First-principles data

NaAgH3 in I4/mmm, #139 by DFT-PBEsol -> density of states within about 0.2 eV of the Fermi energy 0.112 states/eV per atom, shear modulus (VRH average) 29.43 GPa, E_VRH 76.54 GPa, elastic stiffness coefficient c11 101.9 GPa, elastic stiffness coefficient c12 47.98 GPa, elastic stiffness coefficient c13 41.64 GPa
PdB3 in P-6m2, #187 by DFT-PBEsol -> density of states within about 0.2 eV of the Fermi energy 0.312 states/eV per atom, mean Fermi velocity ⟨vF⟩ 5.527 10⁵ m/s, ħω_p (directional average) 6.124 eV, free-carrier plasma energy in the ab plane 4.726 eV, ωp ∥ c 8.236 eV, ρ0λ averaged over transport directions 8.743 10⁻¹⁶ Ω m²